Calculated properties

Crystal	Symmetry	Case	Functional	Result
Hf3BSe3	P2_1/m, No. 11	-	r2SCAN	K0 79 GPa
SrOs2B2	I4/mmm	-	r2SCAN	V/N 17.1 Å3/atom
Hg3CdTe4	P-43m, No. 215	-	r²SCAN+rVV10	total magnetic moment per atom 0.00 μ_B/atom
InAsSe3	Cmc21	-	rev-vdW-DF2	density 5.69 g/cm³; signed distance to the hull of all other phases (positive above) -6 meV/atom
Zn2GeSiN4	P21	start: r²SCAN	G0W0 from r²SCAN	min. Eg^dir (G0W0, r2SCAN start) 4.41 eV; lowest direct bandgap relative to the fundamental bandgap (one-shot GW from r2SCAN) 0.00 eV
Mg2HgCdSe4	I-42m, No. 121	-	HSE06	total magnetic moment per atom 0.00 μ_B/atom
Mg3Pd3Au2 (001)	Pmmm, No. 47	-	r2SCAN	surface energy γ 1.21 J m-2
Ca2Ta2O7 (calcium pyrotantalate)	Fd-3m, No. 227	-	an optimally tuned hybrid (PBE-based, with a spin-orbit correction)	calculated band gap indirectness (E_dir − Eg) from the optimally tuned hybrid 0.00 eV
Cu2MnTe2	F-43m, No. 216	-	r2SCAN	V/N 21.8 Å3/atom
Ni2GaO4	Fd-3m, No. 227	temperature: 1600	PET-OMat, by classical dynamics	mean CLTE, 300 K to 1600 K (MD, universal potential) 12.5 10⁻⁶/K
Ba3IrAu	P21/m	(101) surface	r2SCAN	work function Φ 2.33 eV
Nb5B6	Cmmm, No. 65	-	r²SCAN+rVV10	density 7.43 g/cm³; signed distance to the hull of all other phases (positive above) 0 meV/atom; cohesive energy 7.37 eV per atom; density of states at the Fermi level 0.26 per eV per atom